First-principles data

With CCSD(T)//ωB97X-D3(BJ), we obtain for the gas-phase proton-transfer reaction SiHCl3 + CH3SH → SiCl3SCH3 + H2 (remark: the same calculation in ωB97M-V missed its lab check on activation energies) an enthalpy barrier at 298 K with respect to the free reactants on the singlet potential energy surface of 191.1 kJ/mol.